Computed values

HCOOH on Pt(111); rev-vdW-DF2; shortest adsorbate-to-substrate O–Pt bond distance 2.21 Å; longest O-C bond length in the adsorbate 1.30 Å; C–H bond length in the adsorbate 1.10 Å; O–H bond length in the adsorbate 1.02 Å